DFT results

Task: estimate the DD-r2SCAN result for a substitutional W impurity at the In site (W_In) in InGaZnO4 (P2/m, no. 10) (with its cations ordered, in its lowest form at each charge) (remark: the supercell may bias an open shell's anisotropy; not checked against measurements).
Answer: ∂E^f/∂ε_biax, (001) plane, tensile ε > 0, q = +2, E_F = VBM 186 meV/% and first derivative of the defect formation energy with respect to tensile strain, [100] uniaxial stress, q = +2, Fermi level pinned at the top of the valence band 33 meV/%

Task: estimate the transition-state theory on optB88-vdW//r2SCAN+rVV10 result for HfCl4 adsorbed on a full inhibitor layer of aniline (bound by aniline → C6H6N* + ½ H2; 4.3 per nm²) on bare NiAl(110) surface (0.92 nm² cell, gas at 10 Pa) (remark: not checked against measurements; with estimated vibrations).
Answer: log₁₀ of the equilibrium fractional surface coverage of the undissociated molecule at 250 °C, reactions excluded -8.6

Task: estimate the harmonic transition-state theory on RPBE//rev-vdW-DF2 result for the reaction TaCl4* → TaCl3* + Cl* on Al-terminated Al3Ta(110) (remark: the program warned about an electronic state).
Answer: log10 of the forward rate constant in s⁻¹ at 200 °C 8.2, log10 of the forward rate constant in s⁻¹ at 300 °C 9.1 and log10 of the forward rate constant in s⁻¹ at 400 °C 9.7

Task: estimate the DD-r2SCAN result for the Mg-N pair (Mg_Ti–N_O) in anatase TiO2 (I41/amd, no. 141) (in its lowest form at each charge) (remark: the supercell may bias an open shell's anisotropy; not checked against measurements).
Answer: strain derivative of the formation energy in charge state 0 under tensile biaxial strain in the (001) plane -139 meV/%, lowest slope of formation energy vs. tensile strain among defect orientations, uniaxial stress along [100], charge 0 -117 meV/% and strain derivative of the defect formation energy for uniaxial stress along [100] (tensile strain positive), charge state 0, maximum over defect orientations 6 meV/%

Task: estimate the r2SCAN+rVV10//rev-vdW-DF2 result for scission of surface-bound CH3N(CH)CH into surface-bound CH3NCH and CH on Mo(110) (remark: the same calculation in rev-vdW-DF2 missed its lab check).
Answer: energy barrier for the surface reaction from the adsorbed initial state 0.66 eV

Task: estimate the ωB97M-V//r2SCAN+rVV10 result for EtSH adsorbed on bare monoclinic HfO2(-111) (coverage 0.76 per nm², reacted: split into C2H5S (on Hf) and H (on O), 1 S-H bond opened) (remark: not checked against measurements; other products may be lower).
Answer: reactive adsorption energy relative to the gas-phase molecule (negative = exothermic) -1.75 eV

Task: estimate the DD-PBE0 on r2SCAN geometries result for an additional strontium atom in the amorphous InGaZnO4 matrix (Fermi level at mid-gap) (remark: not checked against measurements; a learned potential made the glass).
Answer: charge state with the lowest formation energy 2 e

Q: What does ωB97M-V/SMD//B3LYP-D4 give for the oxidation reaction between aqueous ethaneperoxoic acid and the germanium-silicon bond of Ge(OSiH3)2(SiH3)-SiH3 (cluster representation of SiGe with its native oxide on top) (3 further explicit waters, etchant at 1 mol/L, multistep oxidation) (remark: this method missed its lab check)?
A: The electronic energy change from the isolated reactants to the product complex is -511.7 kJ mol⁻¹.

Task: estimate the optB88-vdW//rev-vdW-DF2 result for the fragmentation of adsorbed Ni(CH2CHCH2)(CH2CHCH) into Ni(CH2CHCH2) and CH2CHCH adspecies on Si-terminated NiSi2(111) (remark: this method puts whole depositions too far uphill).
Answer: Δ_rE for separately adsorbed species -0.45 eV

Q: What does rev-vdW-DF2 give for the band of the O-H stretch of hydrogen-bonded OH bonded to Si (the lower in wavenumber of 2 such; one mode per cell) at the reacting site after the step O-H* + SiMe2(NMe2)2 → O-SiMe2(NMe2)* + HNMe2 on α-cristobalite SiO2(101) with 4.9 single silanols per nm² (1.6 nm² cell) (remark: the product may have lower forms)?
A: The mean bond length ⟨r⟩ of the stretching bonds is 1.050 Å.

Task: estimate the rev-vdW-DF2//r2SCAN+rVV10 result for the reaction [C6H17N2Si]* + Ta(NMe2)5 → NMe2* + [C6H17N2Si]Ta(NMe2)4* (Ta(NMe2)5 = pentakis(dimethylamido)tantalum) at a full inhibitor layer of bis(dimethylamino)dimethylsilane (bound by SiMe2(NMe2)2 → SiC6H17N2* + ½ H2; 1.9 per nm²) on bare Ru(0001) (1.57 nm² cell) (remark: not checked against measurements; from a constrained structure, not a true saddle).
Answer: saddle-point energy relative to the isolated reactants 2.92 eV and activation barrier from the adsorbed state 3.53 eV

Q: What does ωB97M-V//ωB97X-D3(BJ) give for gaseous CoMe2⁻ (anion of: dimethylcobalt)?
A: The ground state multiplicity M is 3.

Q: What does transition-state theory on rev-vdW-DF2//r2SCAN+rVV10 give for (cyclopentadienyl)tris(dimethylamido)hafnium adsorbed on a full inhibitor layer of CF3COOH (bound by CF3COOH → C2OF3* + O* + ½ H2; 3.4 per nm²) on bare W(110) (1.48 nm² cell) (remark: not checked against measurements; the adsorbed precursor is ionized, so this holds only at about one per cell; with estimated vibrations)?
A: The k_B T² d ln k_des/dT for molecular desorption at 250 °C is 1.03 eV, the common logarithm of k_des in s⁻¹ for the molecularly adsorbed species leaving intact at 150 °C is 6.8, the common logarithm of k_des in s⁻¹ for the molecularly adsorbed species leaving intact at 250 °C is 9.2 and the common logarithm of k_des in s⁻¹ for the molecularly adsorbed species leaving intact at 350 °C is 10.7.

Task: estimate the LDA on rescaled PBEsol geometries result for the (9 -1 1) surface plane of Pb (Fm-3m, no. 225) (unreconstructed, vicinal to (100)) (remark: not checked against measurements).
Answer: workfunction 4.08 eV

Q: What does PBE0-D3(BJ)/SMD//B3LYP-D4 with no outer waters give for the aqueous conversion of [Cu(C3H4N2)2]⁺ (linear, singlet, ligand bound by 2 ring N, protonated at ring N ×2) to [Cu(C3H4N2)2(H2O)]⁺ (T-shaped, singlet, ligand bound by 2 ring N, protonated at ring N ×2) (balanced by liquid water; ligand, in any protonation state: pyrazole) (remark: not checked against measurements)?
A: The standard Gibbs free energy change at 25 °C is 11.2 kJ mol⁻¹.

Task: estimate the r2SCAN+rVV10//rev-vdW-DF2 result for the elementary step NH3* + F* → NH2* + HF* on Co(0001) (remark: not checked against measurements).
Answer: Δ_rE for separately adsorbed species 1.14 eV